When Ga3Au4YSr2 in P-4m2, No. 115 is calculated with r2SCAN, the resistivity × MFP, worst axis is 34.6 ×10⁻¹⁶ Ω m².
We ran r2SCAN on Sc4PTe3 in Cmmm and found that its resistivity × MFP, worst axis is 42.9 ×10⁻¹⁶ Ω m².
When GaAgCu2Sc4 in R-3m, No. 166 is calculated with r2SCAN, the resistivity × MFP, worst axis is 12.9 ×10⁻¹⁶ Ω m².
We ran r2SCAN on Sc2Zn3Al in Fmmm and found that its resistivity × MFP, worst axis is 15.8 ×10⁻¹⁶ Ω m² and its transport spin polarization Pt is -12 %.